transition-state theory on r²SCAN+rVV10 gives a single Zr atom adsorbed at an A-type, square-microfaceted step of Re(0001) (remark: this method missed its lab check on barriers; only a scale, as the barrier is under 3 kT) a rate per path of hopping on the terrace (250 °C) of 1.1e+11 s⁻¹ and a rate per path of hopping on the terrace (400 °C) of 2e+11 s⁻¹.
transition-state theory on RPBE with PBEsol's prefactor gives a single Co atom adsorbed at an A-type, square-microfaceted step of Ru(0001) (remark: the same calculation in r2SCAN+rVV10 missed its lab check on barriers) a rate per path of hopping on the terrace (25 °C) of 9.5e+07 s⁻¹, a rate per path of hopping on the terrace (100 °C) of 7.8e+08 s⁻¹, a rate per path of hopping on the terrace (250 °C) of 8.7e+09 s⁻¹ and a rate per path of hopping on the terrace (400 °C) of 3.3e+10 s⁻¹.